{"compound": "amorphous oxide with a metal composition of In:Ga:Zn = 3:2:1", "system": "Ga atom (with a share of the trapped electrons; neighbours O at 1.88, 1.91 and 1.98 Å; nearest metal In at 2.63 Å; 1.59 Å from the defect) at an O vacancy holding one H (charge -1; as H on metal; the missing O was bonded to 2 In, 1 Ga and 1 Zn; nearest metals Ga at 1.6 Å, In at 2.1 Å, In at 2.2 Å, Zn at 2.9 Å and Zn at 3.0 Å)", "method": "DFT (r2SCAN)", "remark": "a learned potential made the glass; it may ionize in a larger cell; metals trap two of the electrons, and in HSE06 such forms are almost never as stable as charge +1", "change in s-orbital occupation in the atomic sphere relative to the same atom in the defect-free structure": 0.14}
{"compound": "baddeleyite (zirconium oxide)", "system": "(Al_Zr–Ta_Zr) defect complex, charge +1, spin 1/2, about C1 symmetry, nucleus: O with 3 Zr at 2.04 to 2.18 Å, 2.98 Å from the atom with the most spin", "method": "hybrid DFT (HSE06)", "remark": "a lower, rearranged state exists", "l = 1 component of the spin population in the atom's PAW sphere [electrons]": 0.017}